Simulation summary

Calculations on C18H5F5 (P-1) with r2SCAN+rVV10 yield a mean electron effective mass of 11.00 electron masses.
Calculations on Na3TmSc2Se6 (C2/m) with r2SCAN yield a mean electron effective mass of 0.70 electron masses.
Calculations on NaLi2Sb3S6 (C2/m) with r2SCAN yield a mean electron effective mass of 0.33 electron masses.
Calculations on WSe6AtCl6 (P-1) with r2SCAN+rVV10 yield a mean electron effective mass of 3.40 electron masses.
Calculations on Rb2NdSmS4 (P2/m) with r2SCAN+rVV10 yield a mean electron effective mass of 0.57 electron masses.
Calculations on NH4SbO2 (P2_1/c) with r2SCAN+rVV10 yield a mean electron effective mass of 0.66 electron masses.
With r2SCAN+rVV10, we obtain for (ClF2)(AsF6) (C2/c) a mean electron effective mass of 7.50 electron masses.
Calculations on Ba2EuV2O8 (R-3m) with r2SCAN yield a mean electron effective mass of 2.10 electron masses.
With r2SCAN, we obtain for Ba4B2ON4 (Cmce) a mean electron effective mass of 1.30 electron masses.
Calculations on Cs2CaI3Br (Immm) with r2SCAN+rVV10 yield a mean electron effective mass of 0.68 electron masses.
With r2SCAN, we obtain for Ca2NCl (R-3m) a mean electron effective mass of 0.60 electron masses.
Calculations on La2Ni2O5 (P4_2/m) with r2SCAN+U yield a mean electron effective mass of 2.60 electron masses.
Calculations on C17H17ClN2O3 (P-1) with r2SCAN+rVV10 yield a mean electron effective mass of 15.00 electron masses.
With r2SCAN+rVV10, we obtain for K2LiUTe4 (P2/m) a mean electron effective mass of 3.30 electron masses.
Calculations on RbLi2AsI6 (R-3) with r2SCAN+rVV10 yield a mean electron effective mass of 3.10 electron masses.
With r2SCAN, we obtain for Na3Tl(PO4)2 (C2/m) a mean electron effective mass of 0.81 electron masses.